We ran transition-state theory on optB88-vdW//r²SCAN+rVV10 on the reaction O-H* + Mo(NMe2)4 → O-Mo(NMe2)3* + HNMe2 (Mo(NMe2)4 = tetrakis(dimethylamido)molybdenum) at a full inhibitor layer of acetic acid (bound by AcOH + OH* → C2H3O2* + H2O; 3.4 per nm²), less one molecule per cell, on amorphous SiO2 with 4.1 OH per nm² (1.45 nm² cell, gas at 10 Pa) (remark: not checked against measurements; from a constrained structure, not a true saddle; one patch of a glass that a learned potential made; the slab has a lower form; with estimated vibrations) and found that its base-10 logarithm of the per-site net rate in s⁻¹ at 150 °C, assuming no competing reactions is 4.1, its base-10 logarithm of the per-site net rate in s⁻¹ at 250 °C, assuming no competing reactions is 3.2 and its base-10 logarithm of the per-site net rate in s⁻¹ at 350 °C, assuming no competing reactions is 2.0. We ran transition-state theory on optB88-vdW//r²SCAN+rVV10 on the reaction RuO4 → RuO4* (in which the surface's Si-N bond parts) at a full inhibitor layer of HCOOH (bound by HCOOH + NH2* → CHO2* + NH3; 4.3 per nm²) on amorphous Si3N4 with 4.3 NH2 and 4.3 NH per nm² (1.16 nm² cell, gas at 10 Pa) (remark: not checked against measurements; from a constrained structure, not a true saddle; its edge-sharing tetrahedra may be unusually reactive; one patch of a glass that a learned potential made; other bonds change too; the final products' energy is unknown; the slab has a lower form; with estimated vibrations) and found that its base-10 logarithm of the per-site net rate in s⁻¹ at 150 °C, assuming no competing reactions is -37.6, its base-10 logarithm of the per-site net rate in s⁻¹ at 250 °C, assuming no competing reactions is -30.3 and its base-10 logarithm of the per-site net rate in s⁻¹ at 350 °C, assuming no competing reactions is -25.2. We ran transition-state theory on HSE06-D3(BJ)//r²SCAN+rVV10 on the reaction O-H* + GaCl3 → O-GaCl2* + HCl at a full inhibitor layer of (dimethylamino)trimethylsilane (bound by SiMe3(NMe2) + H* → SiC3H9* + C2H7N; 2.7 per nm²) on a-Al<sub>2</sub>O<sub>3</sub> with a surface OH coverage of 7.2 per nm² (cell footprint 1.11 nm², gas pressure set to 10 Pa) (remark: not checked against measurements; one patch of a glass that a learned potential made; the slab has a lower form; with estimated vibrations) and found that its base-10 logarithm of the per-site net rate in s⁻¹ at 150 °C, assuming no competing reactions is -1.4, its base-10 logarithm of the per-site net rate in s⁻¹ at 250 °C, assuming no competing reactions is 0.8 and its base-10 logarithm of the per-site net rate in s⁻¹ at 350 °C, assuming no competing reactions is 0.7. We ran transition-state theory on optB88-vdW//r²SCAN+rVV10 on the reaction PhPO3H2 → C6H6O3P* + H* (by C-H scission; PhPO3H2 = phenylphosphonic acid) on Ru(0001) (clean surface) (cell footprint 1.01 nm², gas pressure set to 10 Pa) (remark: r2SCAN+rVV10 missed its lab check on sticking probabilities; assumes that the H is carried off; with estimated vibrations) and found that its base-10 logarithm of the per-site net rate in s⁻¹ at 150 °C, assuming no competing reactions is 3.8, its base-10 logarithm of the per-site net rate in s⁻¹ at 250 °C, assuming no competing reactions is 4.2, its base-10 logarithm of the per-site net rate in s⁻¹ at 350 °C, assuming no competing reactions is 4.2 and its base-10 logarithm of the per-site net rate in s⁻¹ at 450 °C, assuming no competing reactions is 4.2.